Simulation summary

* Sb2Ga3BP6 [Pmm2]: r2SCAN+D4 mean density of states in a window of roughly ±0.4 eV centred on E$_F$ 0.127 states/eV per atom
* Al4 In1 Y1 [P$\bar{3}$m1]: DFT-PBEsol mean density of states in a window of roughly ±0.4 eV centred on E$_F$ 0.498 states/eV per atom, second-order elastic constant C$_{11}$ 107.4 GPa, second-order elastic constant C$_{12}$ 56.93 GPa, second-order elastic constant C$_{13}$ 46.73 GPa, second-order elastic constant C$_{33}$ 142.0 GPa, second-order elastic constant C$_{44}$ 9.06 GPa